Calculated properties

crystal & space group & case & method & remark & surface energy [J/m²] \\
\hline
AlBiO3(100) surface & C2/m, no. 12 & t_film = 11.8 Å & revTPSS & doubtful: it includes the strain energy of another functional's geometry & 0.17 \\
rock-salt ScSb & Fm-3m & (001) surface, 14.7 Å film & DFT-PBE & - & 0.53 \\
CuPt-ordered Ga0.5Al0.5As(11-20) surface & - & t_film = 18.0 Å & PBE+D3(BJ) & doubtful: it includes the strain energy of another functional's geometry & 0.91 \\
PtCoSi2(010) surface & Pmc21, no. 26 & t_film = 17.7 Å & DFT-PBEsol & - & 2.35 \\